BaMg3Zn2 (P6/mmm)
functional: r2SCAN
volume per atom: 25.2 Å^3/atom

Hf4PdAl (I422)
functional: r2SCAN+rVV10
volume per atom: 19.6 Å^3/atom